GGA-PBEsol run on polar orthorhombic (Pca21) Hf0.5Zr0.5O2, (101) epitaxial film, biaxial strain of 0%, alloy modelled by one Hf16Zr16O64 SQS, spatially uniform switching where the spacer layers turn polar and the polar layers turn into spacers (remark: not checked against measurements; another path to the same state is lower) finished: switching barrier E_b = 71.7 meV per formula unit
DFT-LDA run on polar Pca2₁ phase of ZrO2 with 3.12 cat.% La and Cl on 1.56% of anion sites, fully relaxed, one Zr31LaO63Cl SQS, uniform shift-across (SA) switching path through Pbcm, O passing through the cation planes (remark: not checked against measurements) finished: switching barrier E_b = 129.0 meV per formula unit, ΔE between final and initial polarization states, E_final − E_initial, with dopants kept on their original sites = 17.2 meV per formula unit, spontaneous polarization P_s (half the switched charge along c) = 63.6 μC cm⁻²